compound	space group	system	theory	remark	result	measured
Mn3Pd2 intermetallic	Pmmm	-	r2SCAN+rVV10	-	incompressibility 129 GPa	-
K2 N4 Te1 Zr3	P4/nmm	-	HSE06 hybrid DFT	-	calculated direct band gap 0.84 eV; bandgap calculated with spin–orbit coupling (SOC) 0.57 eV	-
manganese titanium oxide (MnTiO4)	P2_1/m	-	r2SCAN+U	the magnetic order is undecided	largest atomic magnetic moment 2.65 μB; magnetization 0.00 T; energy gain of the FM state over the most stable alternative spin configuration 0.0 meV per magnetic atom	-
Pd5AgAu3In intermetallic	C2/m	(221) surface	r2SCAN meta-GGA	-	surface energy γ 1.15 J/m^2	-
GaHf2NTe2	P-3m1	(01-11) surface	r2SCAN meta-GGA	perhaps lowered by a distortion	surface energy γ 0.06 J/m^2	-
As2 Ca1 O6(11-22) slab	P-31m	-	r2SCAN+rVV10	-	surface energy γ 1.12 J/m^2	-
Ag4 Cd7 I1 In4 Li1 Se15	P1	-	HSEsol	-	formation energy from the elements -0.64 eV per atom	-
Hf2Pd7Pt6	P63/mcm	-	r2SCAN meta-GGA	-	calculated band gap E_g 0.00 eV	-
Be1 C1 N2	P6_3cm	-	r2SCAN meta-GGA	-	V/N 8.1 A^3/atom	-
MnAuSe2	P63/mmc	elements: metals	r2SCAN meta-GGA	-	minimum swap energy ΔE_swap over pairs of unlike atoms 1.09 eV	-
Y5Ni2Sn intermetallic	I4/mcm	H interstitial defect	r2SCAN meta-GGA	in a cell of 16 atoms	H binding energy (one added atom) 1.18 eV; volume change on inserting one H atom -0.5 Å^3	-
As5 Er3 O12	P1	-	r2SCAN meta-GGA	-	formation energy from the elements -2.36 eV per atom	-
Ta3Au intermetallic	P4mm	-	r2SCAN meta-GGA	-	elastic shear modulus 57 GPa; elastic modulus (E) 156 GPa	-
CoTa2F12·2H2O	P-1	-	r2SCAN+U+rVV10	-	V/N 12.2 A^3/atom	-
HfTiFe2	Fm-3m	-	r2SCAN meta-GGA	-	formation energy from the elements -0.14 eV per atom	-
MnAuSn	F-43m	(110) surface	r2SCAN meta-GGA	-	E_vac − E_F 4.52 eV	-
maslovite (BiPtTe)	-	(100) surface, slab: large	BEEF-vdW, on RPBE's structures	-	energy of adsorption E_ad of hydrogen at the BEEF-vdW level -0.11 eV; BEEF-vdW adsorption energy of CO -0.65 eV; hydrogen adsorption energy minus CO adsorption energy calculated with the BEEF-vdW functional 0.54 eV	-
Cd1 Ge1 Li2 O4	Pmn2_1	H interstitial defect	the study of a defect in DD-RSH-CAM (with r2SCAN's lattice and size correction)	-	depth of the hydrogen interstitial donor level below the conduction band edge, from DD-RSH-CAM 0.43 eV; DD-RSH-CAM acceptor ionisation energy of the defect, measured from the valence band edge 5.72 eV; DD-RSH-CAM depth of the defect's deepest level from the nearer band edge 0.43 eV; DD-RSH-CAM defect formation energy of the +1 hydrogen interstitial at the valence band edge (relative to gaseous H2) -3.49 eV	-
F6 S1 Sn4	R3	-	optB86b-vdW	-	formation energy from the elements -1.99 eV per atom	-
Al3 In3 N12 Sb2 Zn4	P1	-	r2SCAN+rVV10	-	V/N 12.7 A^3/atom	-
mercury gallium sulfide (HgGa2S4)	I-4	-	DD-RSH-CAM	-	calculated E_g (DD-RSH-CAM) 3.26 eV	band gap 2.84 eV (defect chalcopyrite, 298 K)
AgBe2GaTe4	I-42m	-	HSE06+D3	-	magnetic moment per atom 0.00 Bohr magnetons per atom	-
sodium molybdenum oxide (NaMo2O5)	C2/m	-	r2SCAN meta-GGA	-	magnetic moment per atom 0.00 Bohr magnetons per atom	-
magnesium tin antimonide (MgSn2Sb2)	Cmc2_1	-	r2SCAN+rVV10	-	magnetic moment per atom 0.00 Bohr magnetons per atom	-
protactinium oxide (Pa3O)	Immm	-	r2SCAN meta-GGA	-	magnetic moment per atom 0.00 Bohr magnetons per atom	-
yttrium zirconium nitride (YZr2N5)	P4/mmm	-	r2SCAN meta-GGA	-	calculated band gap E_g 0.00 eV	-
defect chalcopyrite ZnAl2Te4	-	-	r2SCAN+rVV10	-	formation energy from the elements -0.55 eV per atom	-
Fe2OsRh intermetallic	Fm-3m	-	r2SCAN meta-GGA	-	largest atomic magnetic moment 3.23 μB; magnetization 0.00 T; absolute value of the spin polarization at E_F 0.00 %; energy gain of the FM state over the most stable alternative spin configuration -188 meV per magnetic atom	-
Ag6 As4 Ca3 S12	R3	-	HSE06 hybrid DFT	-	calculated direct band gap 3.37 eV	-
S1 Sc6 Se5	C2/m	-	r2SCAN meta-GGA	-	formation energy from the elements -1.88 eV per atom	-
gadolinium zirconium oxide (Gd2Zr2O7)	Amm2	(101) surface	r2SCAN meta-GGA	-	surface energy γ 0.98 J/m^2	-
potassium gallium molybdenum nitride (KGa2Mo6N9)	P-6	-	r2SCAN meta-GGA	-	formation energy from the elements -0.37 eV per atom	-